{"formula": "Ti2TaNbN4(100) surface", "sg": "I4/mmm", "case": "10.8 Å film", "xc": "HSE06 hybrid DFT", "vacuum work function [eV]": 2.82}
{"formula": "CsGaCl3(010) surface", "sg": "P-1", "case": "19.9 Å film", "xc": "HISS+SOC", "calculated electronic band gap [eV]": 5.56}
{"formula": "Sr2FeO3F", "sg": "I4mm", "case": "neutral Sr vacancy (next to 4 F and 5 O), 28-atom cell, from the pure elements", "xc": "r2SCAN meta-GGA", "energy of formation [eV]": 6.76}
{"formula": "As2O3", "sg": "C2", "case": "sheet, 3 layers", "lab value": "bulk As2O3 (phase not stated): band gap = 4.0 eV (approximate value)", "xc": "BEEF-vdW", "calculated electronic band gap [eV]": 3.81}
{"formula": "NiAl6(11-20) surface", "sg": "R-3", "case": "11.0 Å film", "xc": "r²SCAN+rVV10", "vacuum work function [eV]": 4.10}
{"formula": "NbAs2", "sg": "C2/m", "case": "Bi at the As position (Bi_As) (8-fold site), 1 in 24", "xc": "optB86b-vdW", "remark": "doubtful: it includes the strain energy of another functional's geometry", "energy of substitution [eV]": 1.40}
{"formula": "CaNi4B", "sg": "P6/mmm", "case": "Ga at the B position (Ga_B), 1 in 6", "xc": "PET-OMAD-S (machine-learned potential)", "energy of substitution [eV]": 1.25}
{"formula": "Ru2GeSn(110) surface", "sg": "P4/mmm", "case": "6.5 Å film", "xc": "r2SCAN meta-GGA", "average nearest-neighbor distance ⟨dNN⟩ [angstrom]": 2.601, "extent of the slab's atomic coordinates along the surface normal [angstrom]": 4.851, "minimum distance between any two atoms [angstrom]": 2.509}
{"formula": "Sb2Se2Te", "sg": "Cm", "xc": "evGW@r²SCAN", "calculated electronic band gap [eV]": 0.64}
{"formula": "layered perovskite Sr2RuO4", "sg": "I4/mmm", "case": "Rh substituting for Ru, 1 in 5", "xc": "DFT (PBEsol)", "remark": "doubtful: the cells may be in different spin or electronic states, so their differences needn't come from the stated change", "energy of substitution [eV]": 0.86}
{"formula": "Ru4CoNi2", "sg": "Fmm2", "xc": "DFT (PBEsol)", "N(E) within ~0.4 eV of EF [states/eV per atom]": 1.339, "DOS spin polarization near EF [%]": -1.04, "maximum site-projected spin moment [Bohr magnetons]": 0.558}
{"formula": "Sc3RuRh2Ga3", "sg": "P-62m", "case": "neutral Ga on the Rh site (Ga_Rh), 27-atom cell", "xc": "HSE03", "N(E) within ~0.4 eV of EF [states/eV per atom]": 0.551}
{"formula": "TiPd4", "sg": "I4/m", "case": "(001) surface, 7.7 Å film", "xc": "mBEEF", "vacuum work function [eV]": 4.66}
{"formula": "CuFeCoGe2", "sg": "P2/c", "case": "Au at the Cu position (Au_Cu), 1 in 6", "xc": "GAM", "N(E) within ~0.4 eV of EF [states/eV per atom]": 0.715}
{"formula": "Y4SnC2Bi(11-20) surface", "sg": "P-6m2", "case": "7.2 Å film", "xc": "HSE06 hybrid DFT", "calculated electronic band gap [eV]": 0.00}
{"formula": "Mn2Fe2Co(10-11) surface", "sg": "R-3m", "case": "4.2 Å film", "xc": "MACE-MPA-0 (machine-learned potential)", "surface energy γ [J/m^2]": 2.62}
{"formula": "InAl4P4Sb", "sg": "R3m", "case": "neutral Sb vacancy defect (v_Sb), 40-atom cell", "xc": "optB86b-vdW", "total magnetic moment per cell [Bohr magnetons]": 1.001, "maximum site-projected spin moment [Bohr magnetons]": 0.222}
{"formula": "HfZrCo2Zn", "sg": "Imm2", "xc": "DFT (PBEsol)", "remark": "doubtful: it relaxed to a cell whose proportions differ from the given one's by over 8%", "N(E) within ~0.4 eV of EF [states/eV per atom]": 0.864, "mixing enthalpy with respect to Immm Hf2Co2Zn and Immm Zr2Co2Zn [meV/atom]": 1.549}
{"formula": "HgTeCl", "sg": "P-1", "case": "sheet, 4 layers", "xc": "rVV10", "calculated electronic band gap [eV]": 0.58}
{"formula": "4Hb-TaSe2", "sg": "P6_3/mmc", "case": "Ru at the Ta position (Ru_Ta) (site 2 of 2), 1 in 12", "xc": "rVV10", "energy of substitution [eV]": 0.67}
{"formula": "Ti4CP2N(11-20) surface", "sg": "P-3m1", "case": "6.3 Å film", "xc": "HSEsol", "N(E) within ~0.2 eV of EF [states/eV per atom]": 0.332}
{"formula": "GeSi11", "sg": "P31m", "case": "neutral Li at an interstitial site (Li_i), 36-atom cell, Si-rich", "xc": "DFT (PBEsol)", "energy of formation [eV]": 0.02}
{"formula": "Mg2Pt3Pd8(010) surface", "sg": "P-1", "case": "5.9 Å film", "xc": "r2SCAN meta-GGA", "N(E) within ~0.2 eV of EF [states/eV per atom]": 1.209}
{"formula": "Sc4Ru7Ge6", "sg": "Im-3m", "case": "Si at the Ge position (Si_Ge), 1 in 12", "xc": "vdW-DF3-opt1", "N(E) within ~0.4 eV of EF [states/eV per atom]": 0.750}